Simulation summary

r2SCAN with the gap of HSE06, with independent particles predicts that Al2GeS in Pna2_1 has an imaginary part of the film's refractive index at 193 nm of 2.19 and a film RI at 193 nm of 1.73. r2SCAN+rVV10 with the gap of HSE06, with independent particles predicts that Rb2Te3 in Pnma has an imaginary part of the film's refractive index at 193 nm of 1.53 and a film RI at 193 nm of 1.79. r2SCAN, with independent particles gives PrZrIr in Pnma an imaginary part of the film's refractive index at 193 nm of 2.30, a film RI at 193 nm of 1.11 and a thickness needed to block 193 nm light to OD 3 of 49 nm. r2SCAN, with independent particles gives VNiP in Pnma an imaginary part of the film's refractive index at 193 nm of 1.94 and a film RI at 193 nm of 2.07.